We ran SCAN on Pb2SnS3 (Imm2) (remark: doubtful: it includes the strain energy of another functional's geometry) and found that its formation energy is -0.55 eV per atom.

We ran HSE06 on Pb4MgTe2SSe2 (I4mm) and found that its V/N is 30.0 Å³/atom.